When a CdZn3O4(100) slab (I-42m) (11.7 Å thick film) is calculated with DFT-PBEsol, the E_vac − E_CBM is 6.10 eV.
When a Pd4Cu3In2(010) slab (C2/m) (6.0 Å thick film) is calculated with DFT-r2SCAN (remark: doubtful), the density of states within about 0.2 eV of the Fermi energy is 0.472 states/eV per atom.
When CoPdNi4 (P3m1) is calculated with DFT-PBEsol, the cell parameter a is 2.527 angstrom, the cell parameter along the c axis is 12.20 angstrom, the theoretical density is 9.853 g/cm3, the average distance from each atom to its closest neighbor is 2.448 angstrom and the shortest interatomic distance d_min is 2.425 angstrom.
We ran DFT-HSE06 on a neutral Zr monovacancy (site 2 of 2) in CaZr3N4 (P6_3/mmc) (supercell size: 48 atoms, reference: pure elements) (remark: doubtful: it includes the strain energy of another functional's geometry) and found that its defect formation enthalpy ΔHf is 4.55 eV.
We ran rVV10 on a neutral Sb vacancy (site 3 of 4) in Sb8Se3 (C2/m) (44-atom cell, Se-rich) and found that its defect formation enthalpy ΔHf is 0.55 eV.
When HfTi2Ir2PdZnIn2 (Amm2) is calculated with MS2, the density of states within about 0.4 eV of the Fermi energy is 0.511 states/eV per atom.
We ran MS2 on LaY2Sc3O9 (P1) and found that its theoretical widest band gap in the vicinity of the Fermi level is 3.624 eV and its theoretical gap between the highest occupied and lowest unoccupied levels is 3.624 eV.
We ran DFT-PBEsol on a Sr6Pt2Au(11-20) slab (P-31m) (7.4 Å thick film) and found that its γ_surf is 0.62 J/m².
When a neutral Se vacancy (site 4 of 7) in Y4ScSe7 (Cm) (36-atom cell, from the pure elements) is calculated with SOGGA (remark: doubtful: it includes the strain energy of another functional's geometry), the defect formation enthalpy ΔHf is 4.12 eV.
We ran DFT-HSE06 on CsKNaP (P-3m1) and found that its theoretical widest band gap in the vicinity of the Fermi level is 0.984 eV and its theoretical gap between the highest occupied and lowest unoccupied levels is 0.984 eV.
When the (101) surface of CaCl2 (P42/mnm) (10.4 Å film) is calculated with DFT-HSE06 (remark: doubtful: the cells may differ in a second way, such as a distortion that only some of them made, so their differences needn't come from the stated change), the γ_surf is 0.31 J/m².
When Pd6Ga6AlCd2 (R-3) is calculated with DFT-PBEsol, the formation energy referenced to the P-3m1 phases of Pd2Ga2Al and Pd2Ga2Cd is -3.142 meV atom⁻¹.
When Nb4VGe3 (I4/mcm) is calculated with DFT-PBEsol, the formation energy per atom is -0.56 eV atom⁻¹.
When In at the Sb position in La5Ir2Sb (Fmmm) (sublattice concentration 1/4) is calculated with DFT-HSE06, the density of states within about 0.4 eV of the Fermi energy is 0.757 states/eV per atom.
We ran DFT-PBEsol on MgAu8Al2 (C2/m) and found that its ΘD (elastic) is 196.3 K.
We ran DFT-r2SCAN on a neutral N vacancy (site 3 of 4) in B3N2As (P3m1) (48-atom cell) and found that its mean outward NN displacement Δr around the defect is 0.348 angstrom and its max. displacement of host atoms is 0.529 angstrom.